Calculations on NiZn15Sn16Sb16As16 (P1) with r2SCAN+rVV10 yield a shear modulus of 30 GPa and a Young's modulus (Y) of 76 GPa.
Calculations on NiSbS3 (C2/m) with r2SCAN+rVV10 yield a shear modulus of 23 GPa and a Young's modulus (Y) of 60 GPa.
With r²SCAN, we obtain for CuGaTa (Cmcm) a shear modulus of 111 GPa and a Young's modulus (Y) of 280 GPa.
Calculations on CuGe2As3 (Cc) with GGA-PBEsol yield a shear modulus of 37 GPa and a Young's modulus (Y) of 95 GPa.